Within DFT (r2SCAN), Mn3AlC [Pm-3m] is found to have a bulk elastic modulus of 116 GPa. Within hybrid DFT (HSE06), CuAlSi2N4 [I-4, tetragonal] is found to have a theoretical electronic band gap of 3.53 eV. Within DFT (r2SCAN), MnAl4C4 [P6_3/mmc, hexagonal] is found to have an atomic volume of 11.2 Å^3/atom. wurtzite InAs [P63mc] was studied in r²SCAN+rVV10, where its total magnetic moment per atom equals 0.00 Bohr magnetons per atom. RhVS4 [P2_1/c, monoclinic] was studied in r²SCAN+rVV10, where its total magnetic moment per atom equals 0.33 Bohr magnetons per atom. V14Mn11C10 [I4/m, tetragonal] was studied in DFT (r2SCAN), where its maximum local moment m_max equals 3.38 μ_B, its spontaneous magnetization equals 0.59 T and its abs((N_↑ − N_↓)/(N_↑ + N_↓)) at EF equals 0.00 %. SrSc3As3 [R-3c, rhombohedral] was studied in PET-MAD, harmonic, on a structure that the potential relaxed and DFT didn't, where its minimum optical mode frequency at Γ from a machine-learning force field (MLFF, imaginary modes negative) equals -43 cm⁻¹, its maximum phonon frequency at Γ from a machine-learned interatomic potential (no NAC) equals 251 cm⁻¹, its MLIP-predicted frequency of the softest cell-doubling mode (negative for an unstable mode) equals 46 cm⁻¹, its imaginary soft-mode frequency from an ML potential (most negative value, 0 if none) equals -43 cm⁻¹ and its phonon ω_max (MLIP) equals 259 cm⁻¹. Within r²SCAN+rVV10, tripotassium phosphide (K3P) [P6_3/mmc, hexagonal] is found to have an atomic volume of 34.2 Å^3/atom. Ni2Pd6Te [Immm] was studied in DFT (r2SCAN), where its heat of formation equals -0.05 eV per atom. YSc2Ge [P21/c] was studied in DFT (r2SCAN), where its atomic volume equals 23.7 Å^3/atom. Within DFT (r2SCAN), B2 HfCo [Pm-3m] is found to have a bulk elastic modulus of 151 GPa. AcSbS3 [P2_1/c, monoclinic] was studied in r²SCAN+rVV10, where its density equals 5.80 g cm⁻³, its E_hull (compound itself excluded from the hull) equals -49 meV/atom and its atomisation energy per atom equals 4.66 eV per atom.